{"compound": "a-SiO2 functionalized with OH at 4.1 groups/nm²", "system": "C atom (in C16H41HfN4; bonded to 3 H and C; C-C 1.53 Å; one of 7 alike) of reacted Hf(NEt2)4 (turned into C16H41HfN4 (with H from the slab, on O)), coverage 0.34 per nm²", "method": "HSE06 ΔSCF on r2SCAN+rVV10 geometries", "remark": "its lab check passed, but had no case like this; one small patch, and a learned potential made the glass; the surface is metastable, as it has a lower form; other products may be lower", "C 1s core-electron binding energy (CEBE) from the adsorbate-free substrate's vacuum level on a scale anchored to one measured line [eV]": 290.25}